Computed values

Crystal; Space group; Functional; Remark; Mixing energy relative to GeSiO₄ and GeSnO₄ in the I41md structure [meV/atom]
Ge2SnSiO8; Imm2; DFT (LDA); doubtful: it includes the strain energy of another functional's geometry; 34.88